Calculated properties

crystal, space group, method, remark, energy relative to the Cmmm structure [meV/atom]
TlZr5, P-62m, r2SCAN-L, doubtful: it includes the strain energy of another functional's geometry, 38.72